Computed values

InMe3 adsorbed on bare Ti(0001), coverage 0.84 per nm², intact by r2SCAN+rVV10 (remark: partly dissociated, with a bond stretched by over 18%; may include a change of the slab's magnetic state; the slab's magnetism is unchecked; the slab's magnetism is probably much exaggerated; at best metastable, as a reacted form is lower in r2SCAN+rVV10) -> ΔΦ_ads -0.23 eV, magnitude of the net Hirshfeld spin moment on the adsorbate 0.23 μ_B